First-principles data

According to PBEsol, the (11-20) facet of C1 Nb1 Ti1 (space group P3m1) (4.6 Å film) has a specific surface energy of 2.98 J/m2. At the r2SCAN level, the (110) surface of zinc-blende CdTe (space group F-43m) (6.8 Å film) shows a specific surface energy of 0.29 J/m2.